DFT results

formula	symmetry	system	theory	remark	result
Mo	Im3̄m	freestanding (100) thin film (t = 1.1 nm), conduction along [001] at 300 K, 7 atomic planes thick	PBEsol on rescaled r2SCAN geometries	not checked against measurements; functionals differ widely on its moments	ballistic Landauer conductance per unit width at μ − EF = -0.2 eV 11.3 G₀/nm; ballistic Landauer conductance per unit width at μ − EF = -0.1 eV 13.9 G₀/nm; ballistic Landauer conductance per unit width at μ − EF = +0.1 eV 15.1 G₀/nm; ballistic Landauer conductance per unit width at μ − EF = +0.2 eV 14.4 G₀/nm
single V atom on free-standing graphene with a six-atom vacancy (one ring removed) whose 6 edge atoms are substituted by N	-	-	HSE06+rVV10 on r2SCAN+rVV10 geometries	the same calculation in r2SCAN+rVV10 missed its lab check	binding energy at the most stable site, relative to the free atom (positive = bound) 5.61 eV; energy at the global minimum site vs. adatom on the pristine sheet -4.85 eV
amorphous In-Zn mixed oxide with a molar In-to-Zn ratio of 1:3	-	Zn atom (bonded to 4 O at 1.92 to 2.05 Å) (the lower in coupling of 2 such), defect-free quenched configuration #2	HSE06 on r2SCAN geometries	such values missed their lab check; a learned potential made the glass	QCC C_Q for Zn-67 -16.5 MHz
LuPd3	Pm-3m	r2SCAN structure	r2SCAN + SOC	-	mean Fermi velocity vF 6.46 ×10⁵ m/s
Ru(CH2CHCHCH2) adsorbed on Ru(10-15)	-	-	rev-vdW-DF2	-	net adsorbate charge (Bader partitioning of the electron density) -0.41 e; ΔΦ upon adsorption (1 adsorbate per 1.35 nm²) -0.48 eV; highest harmonic wavenumber of the adsorbate 3059 1/cm
Au1 Cd1 La1	P6̄2m	relaxed using the r2SCAN functional	PBEsol + Boltzmann transport with a constant mean free path	the same calculation in r2SCAN missed its lab check	apparent carrier conc. n_Hall at 295 K (from magnitude of avg. RH) 9.75 ×10²² cm⁻³; Hall mobility at 295 K normalized to a 1 nm mean free path 0.401 cm²/(V s)
3-atom Cu cluster on bare C54-TiSi2(001)	-	putative global minimum, including any reaction with the surface	r2SCAN+rVV10	this method missed its lab check; may include a change of the surface itself; it reacts with the surface, and a lower structure may well be missing; the thin slab distorts; the surface is metastable, as it has a lower form	Eb/n relative to isolated adatoms (positive = attractive) -0.10 eV; E_form per atom (vs. bulk metal) -0.08 eV; per-atom atomisation energy of the adsorbed cluster into gas-phase atoms, leaving the clean slab 4.21 eV
amorphous Ru₅₀Ta₅₀ with one Ta atom replaced by Sn	-	averaged over the different sites	DFT (r2SCAN)	not checked against measurements; a learned potential made the glass; only 2 sites gave a value	substitutional energy with respect to bulk tin and bulk tantalum 0.47 eV
gaseous CH2F⁺	-	singlet, cation of: fluoromethyl radical	ωB97X-D3(BJ)	-	distance from central C to ligand H 1.097 Å; distance between the carbon and fluorine atoms 1.231 Å; θ(F–C–H) 117 degrees; hydrogen–carbon–hydrogen angle 126 degrees
the gas-phase reaction Al(C2H5)2I → Al(C2H5)(CH2)I + CH3	-	-	a collision-limit estimate on r2SCAN-D4//PBE0-D3(BJ) with Lindemann falloff	not checked against measurements	lg(k_upper / s⁻¹) at 300 °C, 100 Pa of N₂ -9.2
isolated system of one neutral helium atom and one neutral boron atom	-	energies in the center-of-mass system, collision at zero impact parameter, lowest state found	scalar-relativistic CCSD(T)	not checked against measurements	classical turning point at 1 eV 1.549 Å; classical turning point at 3 eV 1.091 Å; classical turning point at 10 eV 0.769 Å; classical turning point at 30 eV 0.562 Å; classical turning point at 100 eV 0.365 Å; classical turning point at 300 eV 0.2073 Å
unstrained Si₀.₂₅Ge₀.₇₅(001) with an overlayer of SiO₂	-	mean line of the regular Si atoms inside the amorphous SiO2 in a stack	PBEsol ΔSCF on HSE06 geometries	one small model of the interface; the alloy is an ordered stand-in; includes this model's interface dipole	Si 2p binding energy relative to the Si₀.₂₅Ge₀.₇₅ VBM, calibrated to one measured peak 104.00 eV